Simulation summary

## Pt4CsO8 (No. 166)
r2SCAN meta-GGA results
bare plasma frequency ω_pl: 0.48 eV
rms band velocity at the Fermi level: 0.55 ×10⁵ m/s
ρ·λ: 134 ×10⁻¹⁶ Ω m²
lowest plasma frequency ω_p: 0.21 eV
maximum plasma energy ħω_p: 0.57 eV
best-axis ρλ: 100 ×10⁻¹⁶ Ω m²

## Ru19La5P12 (No. 189)
r2SCAN meta-GGA results
bare plasma frequency ω_pl: 1.88 eV
rms band velocity at the Fermi level: 2.15 ×10⁵ m/s
ρ·λ: 32.2 ×10⁻¹⁶ Ω m²
lowest plasma frequency ω_p: 1.15 eV
maximum plasma energy ħω_p: 2.82 eV
best-axis ρλ: 14.8 ×10⁻¹⁶ Ω m²

## NiRuZnAl (F-43m)
r2SCAN meta-GGA results
bare plasma frequency ω_pl: 5.55 eV
rms band velocity at the Fermi level: 6.47 ×10⁵ m/s
ρ·λ: 10.9 ×10⁻¹⁶ Ω m²

## Au4CuMn (No. 12)
r2SCAN meta-GGA results
bare plasma frequency ω_pl: 5.79 eV
rms band velocity at the Fermi level: 7.85 ×10⁵ m/s
ρ·λ: 12.3 ×10⁻¹⁶ Ω m²
lowest plasma frequency ω_p: 5.06 eV
maximum plasma energy ħω_p: 6.43 eV
best-axis ρλ: 10.5 ×10⁻¹⁶ Ω m²

## kingstonite (Rh3S4) (No. 12)
r2SCAN meta-GGA results
bare plasma frequency ω_pl: 1.43 eV
rms band velocity at the Fermi level: 2.46 ×10⁵ m/s
ρ·λ: 64.9 ×10⁻¹⁶ Ω m²
lowest plasma frequency ω_p: 1.11 eV
maximum plasma energy ħω_p: 1.68 eV
best-axis ρλ: 48.9 ×10⁻¹⁶ Ω m²

## Y2Ni8P (Amm2)
r2SCAN meta-GGA results
bare plasma frequency ω_pl: 2.83 eV
rms band velocity at the Fermi level: 2.49 ×10⁵ m/s
ρ·λ: 16.9 ×10⁻¹⁶ Ω m²
lowest plasma frequency ω_p: 2.39 eV
maximum plasma energy ħω_p: 3.16 eV
best-axis ρλ: 13.5 ×10⁻¹⁶ Ω m²

## Ir5Ti3 (No. 65)
r2SCAN meta-GGA results
bare plasma frequency ω_pl: 3.65 eV
rms band velocity at the Fermi level: 4.02 ×10⁵ m/s
ρ·λ: 15.9 ×10⁻¹⁶ Ω m²
lowest plasma frequency ω_p: 3.53 eV
maximum plasma energy ħω_p: 3.79 eV
best-axis ρλ: 14.6 ×10⁻¹⁶ Ω m²

## Ni5SrP2 (No. 71)
r2SCAN meta-GGA results
bare plasma frequency ω_pl: 3.05 eV
rms band velocity at the Fermi level: 2.71 ×10⁵ m/s
ρ·λ: 16.4 ×10⁻¹⁶ Ω m²
lowest plasma frequency ω_p: 2.65 eV
maximum plasma energy ħω_p: 3.44 eV
best-axis ρλ: 12.6 ×10⁻¹⁶ Ω m²

## PtO(PO4) (C2/c)
r2SCAN meta-GGA results
bare plasma frequency ω_pl: 1.54 eV
rms band velocity at the Fermi level: 2.27 ×10⁵ m/s
ρ·λ: 55.5 ×10⁻¹⁶ Ω m²
lowest plasma frequency ω_p: 0.60 eV
maximum plasma energy ħω_p: 2.51 eV
best-axis ρλ: 23.2 ×10⁻¹⁶ Ω m²

## TaRu3P2 (Pmc21)
r2SCAN meta-GGA results
bare plasma frequency ω_pl: 1.94 eV
rms band velocity at the Fermi level: 1.97 ×10⁵ m/s
ρ·λ: 27.6 ×10⁻¹⁶ Ω m²
lowest plasma frequency ω_p: 1.18 eV
maximum plasma energy ħω_p: 2.46 eV
best-axis ρλ: 18.6 ×10⁻¹⁶ Ω m²

## BiCu (No. 51)
r2SCAN+rVV10 results
bare plasma frequency ω_pl: 4.86 eV
rms band velocity at the Fermi level: 8.40 ×10⁵ m/s
ρ·λ: 19.1 ×10⁻¹⁶ Ω m²
lowest plasma frequency ω_p: 2.08 eV
maximum plasma energy ħω_p: 6.15 eV
best-axis ρλ: 12.4 ×10⁻¹⁶ Ω m²

## ZrLa3P5 (No. 193)
r2SCAN meta-GGA results
bare plasma frequency ω_pl: 3.30 eV
rms band velocity at the Fermi level: 6.23 ×10⁵ m/s
ρ·λ: 31.9 ×10⁻¹⁶ Ω m²
lowest plasma frequency ω_p: 1.86 eV
maximum plasma energy ħω_p: 5.07 eV
best-axis ρλ: 16.1 ×10⁻¹⁶ Ω m²

## IrZrSc3 (No. 12)
r2SCAN meta-GGA results
bare plasma frequency ω_pl: 2.65 eV
rms band velocity at the Fermi level: 2.47 ×10⁵ m/s
ρ·λ: 19.0 ×10⁻¹⁶ Ω m²
lowest plasma frequency ω_p: 1.81 eV
maximum plasma energy ħω_p: 3.58 eV
best-axis ρλ: 11.2 ×10⁻¹⁶ Ω m²

## Al2Cu3FeHf2 (No. 156)
r2SCAN meta-GGA results
bare plasma frequency ω_pl: 2.90 eV
rms band velocity at the Fermi level: 3.36 ×10⁵ m/s
ρ·λ: 21.6 ×10⁻¹⁶ Ω m²
lowest plasma frequency ω_p: 1.37 eV
maximum plasma energy ħω_p: 3.42 eV
best-axis ρλ: 15.8 ×10⁻¹⁶ Ω m²

## TiCrFe (Amm2)
r2SCAN meta-GGA results
bare plasma frequency ω_pl: 2.50 eV
rms band velocity at the Fermi level: 2.08 ×10⁵ m/s
ρ·λ: 18.6 ×10⁻¹⁶ Ω m²
lowest plasma frequency ω_p: 2.14 eV
maximum plasma energy ħω_p: 2.77 eV
best-axis ρλ: 15.6 ×10⁻¹⁶ Ω m²

## UNiLiSe3 (No. 11)
r2SCAN meta-GGA results
bare plasma frequency ω_pl: 1.20 eV
rms band velocity at the Fermi level: 1.63 ×10⁵ m/s
ρ·λ: 62.0 ×10⁻¹⁶ Ω m²
lowest plasma frequency ω_p: 0.36 eV
maximum plasma energy ħω_p: 1.48 eV
best-axis ρλ: 36.1 ×10⁻¹⁶ Ω m²

## PtAuGa (Imm2)
r2SCAN meta-GGA results
bare plasma frequency ω_pl: 4.95 eV
rms band velocity at the Fermi level: 6.93 ×10⁵ m/s
ρ·λ: 15.0 ×10⁻¹⁶ Ω m²
lowest plasma frequency ω_p: 4.17 eV
maximum plasma energy ħω_p: 5.41 eV
best-axis ρλ: 13.2 ×10⁻¹⁶ Ω m²

## ordered Mg1.5Zn3.5Ag (No. 166)
r2SCAN meta-GGA results
bare plasma frequency ω_pl: 5.34 eV
rms band velocity at the Fermi level: 9.37 ×10⁵ m/s
ρ·λ: 17.4 ×10⁻¹⁶ Ω m²
lowest plasma frequency ω_p: 4.93 eV
maximum plasma energy ħω_p: 6.06 eV
best-axis ρλ: 14.0 ×10⁻¹⁶ Ω m²

## ZnRh9Ta2 (No. 123)
r2SCAN meta-GGA results
bare plasma frequency ω_pl: 4.91 eV
rms band velocity at the Fermi level: 4.57 ×10⁵ m/s
ρ·λ: 9.95 ×10⁻¹⁶ Ω m²
lowest plasma frequency ω_p: 3.93 eV
maximum plasma energy ħω_p: 5.33 eV
best-axis ρλ: 8.42 ×10⁻¹⁶ Ω m²

## RuMn8Nb3 (No. 156)
r2SCAN meta-GGA results
bare plasma frequency ω_pl: 0.89 eV
rms band velocity at the Fermi level: 0.93 ×10⁵ m/s
ρ·λ: 63.0 ×10⁻¹⁶ Ω m²
lowest plasma frequency ω_p: 0.85 eV
maximum plasma energy ħω_p: 0.97 eV
best-axis ρλ: 52.1 ×10⁻¹⁶ Ω m²

## AuIr2Mg8 (No. 12)
r2SCAN meta-GGA results
bare plasma frequency ω_pl: 4.48 eV
rms band velocity at the Fermi level: 6.43 ×10⁵ m/s
ρ·λ: 16.7 ×10⁻¹⁶ Ω m²
lowest plasma frequency ω_p: 4.03 eV
maximum plasma energy ħω_p: 4.90 eV
best-axis ρλ: 13.9 ×10⁻¹⁶ Ω m²

## BiSrBa2O6 (No. 148)
r2SCAN meta-GGA results
bare plasma frequency ω_pl: 1.00 eV
rms band velocity at the Fermi level: 1.09 ×10⁵ m/s
ρ·λ: 56.8 ×10⁻¹⁶ Ω m²
degree of spin polarization of the current: -100 %

## Ba3Ga2Sn4 (C2/m)
r2SCAN meta-GGA results
bare plasma frequency ω_pl: 2.93 eV
rms band velocity at the Fermi level: 4.67 ×10⁵ m/s
ρ·λ: 28.1 ×10⁻¹⁶ Ω m²
lowest plasma frequency ω_p: 2.56 eV
maximum plasma energy ħω_p: 3.14 eV
best-axis ρλ: 24.9 ×10⁻¹⁶ Ω m²

## Ir3MgSr2As4 (No. 115)
r2SCAN meta-GGA results
bare plasma frequency ω_pl: 4.06 eV
rms band velocity at the Fermi level: 5.08 ×10⁵ m/s
ρ·λ: 16.4 ×10⁻¹⁶ Ω m²
lowest plasma frequency ω_p: 2.90 eV
maximum plasma energy ħω_p: 4.53 eV
best-axis ρλ: 13.1 ×10⁻¹⁶ Ω m²